{"compound": "Ni2GaSi3", "space_group": "P-4m2", "method": "DFT (r2SCAN)", "density [g cm⁻³]": 5.65, "energy relative to the most stable decomposition products [meV atom⁻¹]": -18, "energy of cohesion [eV atom⁻¹]": 4.74, "DOS at the Fermi level [per eV per atom]": 0.17}